CaMg2Ge2 (I4/mmm) | r2SCAN meta-GGA | V/N: 22.1 Å³ per atom
CaCu3Zn2 (Cccm) | r2SCAN meta-GGA | total magnetic moment per atom: 0.00 μB/atom